DFT results

formula  space group  theory  directionally averaged hole effective mass (harmonic mean) [m_e]  G_Hill [GPa]  modulus of elasticity (Hill average) [GPa]  elastic stiffness c11 [GPa]  elastic stiffness c12 [GPa]  elastic stiffness c13 [GPa]
Al2SiSe  I-42d  DFT (LDA)  0.553  32.31  83.26  92.80  53.66  49.89